Calculated properties

Task: estimate the one-shot HSE06 on r2SCAN+rVV10 orbitals and geometries result for a Pbcn HfO$_{2}$ (010) slab in vacuum (6 cation layers) (indexed on a 4.9 × 5.7 × 5.2 Å cell, with 2 H2O taken up on each face per 25 Å² cell) (remark: not checked against measurements; it may have no barrier to the lower form; only metastable).
Answer: energy measured from the monoclinic (P21/c) bulk and a reservoir of free H$_{2}$O at 0 K 57.7 meV per cation